First-principles data

Within LAK, ordered WAl₀.₅In₀.₅O₄ (Cm) is found to have an absorption edge at α = 10 μm⁻¹ of 3.103 eV, a 589 nm reflectivity of 18.93 %, an optical constant n at 589 nm of 2.537, an extinction coefficient k at 589 nm of 0.091, an optical constant n at 193 nm of 1.733 and an extinction coefficient k at 193 nm of 0.816.
Hf2 O7 Ti2 (C2/m) was studied in r2SCAN, where its absorption edge at α = 10 μm⁻¹ equals 4.784 eV, its 589 nm reflectivity equals 11.68 %, its optical constant n at 589 nm equals 2.036, its extinction coefficient k at 589 nm equals 0.061, its optical constant n at 193 nm equals 2.451 and its extinction coefficient k at 193 nm equals 0.925.
Within PBEsol, In3 N7 Sc4 (I4/mmm) (at 6 GPa) is found to have an absorption edge at α = 10 μm⁻¹ of 2.616 eV, a 589 nm reflectivity of 29.82 %, an optical constant n at 589 nm of 3.361, an extinction coefficient k at 589 nm of 0.372, an optical constant n at 193 nm of 2.547 and an extinction coefficient k at 193 nm of 1.606.
Be1 Se2 Te2 Zn3 (Pmm2) was studied in HSE06, where its absorption edge at α = 10 μm⁻¹ equals 3.371 eV, its 589 nm reflectivity equals 21.95 %, its optical constant n at 589 nm equals 2.763, its extinction coefficient k at 589 nm equals 0.000, its optical constant n at 193 nm equals 2.215 and its extinction coefficient k at 193 nm equals 2.778.
SnZn7S7Se (P3m1) was studied in B3PW91, where its absorption edge at α = 10 μm⁻¹ equals 3.511 eV, its 589 nm reflectivity equals 17.86 %, its optical constant n at 589 nm equals 2.421, its extinction coefficient k at 589 nm equals 0.294, its optical constant n at 193 nm equals 2.766 and its extinction coefficient k at 193 nm equals 1.267.
Within r2SCAN, As1 Ga1 H1 Na1 (P6₃mc) is found to have an absorption edge at α = 10 μm⁻¹ of 2.731 eV, a 589 nm reflectivity of 27.07 %, an optical constant n at 589 nm of 3.145, an extinction coefficient k at 589 nm of 0.260, an optical constant n at 193 nm of 1.880 and an extinction coefficient k at 193 nm of 1.988.
Ag1 Br2 Cl2 Li1 Tl2 (Pmm2) (on the lattice of Cs2LiAgBr2Cl2) was studied in CAM-B3LYP, where its absorption edge at α = 10 μm⁻¹ equals 6.791 eV, its 589 nm reflectivity equals 8.075 %, its optical constant n at 589 nm equals 1.794, its extinction coefficient k at 589 nm equals 0.000, its optical constant n at 193 nm equals 2.242 and its extinction coefficient k at 193 nm equals 0.000.
Within HSE12, Hg1 Se3 Te3 Zn5 (P3m1) (at 1 GPa) is found to have an absorption edge at α = 10 μm⁻¹ of 3.466 eV, a 589 nm reflectivity of 22.74 %, an optical constant n at 589 nm of 2.809, an extinction coefficient k at 589 nm of 0.182, an optical constant n at 193 nm of 2.458 and an extinction coefficient k at 193 nm of 2.042.
Within TM, Cd1 Pb3 Se4 (I4/mmm) is found to have an absorption edge at α = 10 μm⁻¹ of 1.598 eV, a 589 nm reflectivity of 55.05 %, an optical constant n at 589 nm of 5.550, an optical constant n at 193 nm of 1.297 and an extinction coefficient k at 193 nm of 1.672.
cubic KNbO₃ (+0.5% uniaxial strain along [001]) was studied in HSE06, where its absorption edge at α = 10 μm⁻¹ equals 3.713 eV, its 589 nm reflectivity equals 15.12 %, its optical constant n at 589 nm equals 2.273, its extinction coefficient k at 589 nm equals 0.000 and its optical constant n at 193 nm equals 2.128. In experiments on unstrained KNbO3 (Amm2), the refractive index is 2.2 (single crystal, at 633 nm).
Sb2 Te3 (P2₁/m) was studied in r²SCAN+D3(BJ), where its absorption edge at α = 10 μm⁻¹ equals 0.783 eV, its 589 nm reflectivity equals 57.08 %, its optical constant n at 589 nm equals 4.009, its extinction coefficient k at 589 nm equals 3.503, its optical constant n at 193 nm equals 1.006 and its extinction coefficient k at 193 nm equals 1.671. Experimentally, Sb2 Te3 (trigonal, R-3m) has a refractive index of 9.
Within r2SCAN, beta-Mg₂SiO₄ (at 10 GPa) is found to have an absorption edge at α = 10 μm⁻¹ of 7.640 eV, a 589 nm reflectivity of 6.325 %, an optical constant n at 589 nm of 1.672, an extinction coefficient k at 589 nm of 0.000, an optical constant n at 193 nm of 1.882 and an extinction coefficient k at 193 nm of 0.034. When Mg2SiO4 (beta, Imma) at ambient pressure is measured, the refractive index is 1.702 (mean index of birefringent phase).
Within r2SCAN, Au2HgSiSe4 (Pmn21) is found to have an absorption edge at α = 10 μm⁻¹ of 2.090 eV, a 589 nm reflectivity of 35.35 %, an optical constant n at 589 nm of 3.864, an extinction coefficient k at 589 nm of 0.498, an optical constant n at 193 nm of 1.847 and an extinction coefficient k at 193 nm of 1.784.
Cr1 Si2 (Fddd) was studied in r2SCAN, where its absorption edge at α = 10 μm⁻¹ equals 0.979 eV, its 589 nm reflectivity equals 50.25 %, its optical constant n at 589 nm equals 4.359, its extinction coefficient k at 589 nm equals 2.515, its optical constant n at 193 nm equals 2.662 and its extinction coefficient k at 193 nm equals 3.948. When Cr1 Si2 (P6222) is measured, the refractive index is 0.946 (at 163.1 nm, polycrystalline film, synchrotron ellipsometry).
Within PBEsol, Ca1 Cd1 O6 Se1 Zn1 (R3) (remark: doubtful: the cells may differ in a second way, such as a distortion that only some of them made, so their differences needn't come from the stated change) is found to have an absorption edge at α = 10 μm⁻¹ of 3.041 eV.
ordered FrNa₀.₅Li₀.₅Se (P4̄m2) (-1.5% uniaxial strain along [100]) was studied in r2SCAN, where its absorption edge at α = 10 μm⁻¹ equals 3.573 eV, its 589 nm reflectivity equals 14.65 %, its optical constant n at 589 nm equals 2.240, its extinction coefficient k at 589 nm equals 0.000, its optical constant n at 193 nm equals 1.579 and its extinction coefficient k at 193 nm equals 1.273.
Ca1 F6 Ni1 (R3̄) was studied in r2SCAN, where its absorption edge at α = 10 μm⁻¹ equals 2.899 eV, its extinction coefficient k at 589 nm equals 0.002, its optical constant n at 193 nm equals 0.051 and its extinction coefficient k at 193 nm equals 0.454.
Within PBEsol, O6 S1 Sb2 (Ccce) (on the lattice of Sb2SeO6) is found to have an absorption edge at α = 10 μm⁻¹ of 2.948 eV, a 589 nm reflectivity of 21.77 %, an optical constant n at 589 nm of 2.749, an extinction coefficient k at 589 nm of 0.006, an optical constant n at 193 nm of 1.754 and an extinction coefficient k at 193 nm of 1.814.
Within TPSS, SrAl2O4 (P21) (-1.5% biaxial strain in the (010) plane) is found to have an absorption edge at α = 10 μm⁻¹ of 5.960 eV, a 589 nm reflectivity of 7.102 %, an optical constant n at 589 nm of 1.727, an extinction coefficient k at 589 nm of 0.000, an optical constant n at 193 nm of 2.087 and an extinction coefficient k at 193 nm of 0.206. As measured, unstrained SrAl2O4 (P21) has a refractive index of 1.663 (at 589 nm, greatest principal value).
CuAu-type CuInS₂ (-1% uniaxial strain along [110]) was studied in HSE06, where its absorption edge at α = 10 μm⁻¹ equals 2.904 eV, its 589 nm reflectivity equals 20.00 %, its optical constant n at 589 nm equals 2.606, its extinction coefficient k at 589 nm equals 0.165, its optical constant n at 193 nm equals 2.427 and its extinction coefficient k at 193 nm equals 1.406. When unstrained CuInS2 (chalcopyrite, I-42d) is measured, the refractive index is 2.6.
Within LAK, ordered Mg₀.₅Hg₀.₅GeP₂ (I4̄) is found to have an absorption edge at α = 10 μm⁻¹ of 2.456 eV, a 589 nm reflectivity of 33.21 %, an optical constant n at 589 nm of 3.715, an extinction coefficient k at 589 nm of 0.135, an optical constant n at 193 nm of 1.740 and an extinction coefficient k at 193 nm of 2.371.
Within LAK, ordered Cs₀.₅K₀.₅GeSb (P3m1) is found to have an absorption edge at α = 10 μm⁻¹ of 1.589 eV, a 589 nm reflectivity of 35.19 %, an optical constant n at 589 nm of 3.600, an extinction coefficient k at 589 nm of 1.030, an optical constant n at 193 nm of 0.867 and an extinction coefficient k at 193 nm of 1.731.
ordered In₀.₃₇₅Ga₀.₆₂₅P₀.₈₇₅Sb₀.₁₂₅ (Pm) was studied in LAK, where its absorption edge at α = 10 μm⁻¹ equals 2.679 eV, its 589 nm reflectivity equals 30.10 %, its optical constant n at 589 nm equals 3.425, its extinction coefficient k at 589 nm equals 0.134, its optical constant n at 193 nm equals 1.468 and its extinction coefficient k at 193 nm equals 2.616.
Within HSE06, As4 S8 Si1 (F4̄3m) (at 4.5 GPa) is found to have an absorption edge at α = 10 μm⁻¹ of 2.511 eV, a 589 nm reflectivity of 35.49 %, an optical constant n at 589 nm of 3.948, an extinction coefficient k at 589 nm of 0.000, an optical constant n at 193 nm of 1.513 and an extinction coefficient k at 193 nm of 2.385.